Simulation summary

Fe3Pt4Ni2 in C2/m
functional: GGA-PBEsol
volume per atom: 13 Å³ per atom

rhombohedral CsBiSTe in #160
functional: GGA-PBEsol
volume per atom: 34 Å³ per atom

orthorhombic ZrTiZnSi in #22
functional: PET-MAD-S 1.6 (machine-learned potential)
volume per atom: 16 Å³ per atom

CrRu2Be in Fm-3m
functional: MACE-MPA-0 (machine-learned potential)
volume per atom: 12 Å³ per atom

monoclinic Hf3ZrS2Se6 in #6
functional: rVV10
volume per atom: 25 Å³ per atom

tetragonal La5Ag3 in #123
functional: GGA-PBEsol
volume per atom: 28 Å³ per atom

orthorhombic LaPtGa2Ge in #42
functional: GGA-PBEsol
volume per atom: 20 Å³ per atom

Zr3PtRhPdAlIn2 in Pm
functional: GGA-PBEsol
volume per atom: 18 Å³ per atom

Ta3In in Pm-3n
functional: vdW-DF3-opt2
volume per atom: 18 Å³ per atom

Ca4AgAu3Pb8 in I-42m
functional: GGA-PBEsol
volume per atom: 26 Å³ per atom

monoclinic TiMn2S6 in #12
functional: r2SCAN+rVV10
volume per atom: 19 Å³ per atom

monoclinic Cd2HgZn2S5 in #8
functional: Stillinger-Weber (force field)
volume per atom: 23 Å³ per atom